First-principles data

first transition state in the aqueous cleavage of the Hf-O bond of HfF3-OSi(OH)3 (a cluster model of a silicate of Hf) by HF with H3O⁺, 3 further explicit waters, etchant at 1 mol/L, its parts already together, a path on which the metal first binds the new group; at this point: Hf-F forms and H transfer by ωB97M-V/SMD//B3LYP-D4 => Hf-O Wiberg bond order (bond to the leaving group) 0.32, intrinsic atomic orbital charge on the central Hf 1.87 e, intrinsic atomic orbital charge on the leaving O -0.82 e, Hf-F Wiberg bond order (forming bond) 0.10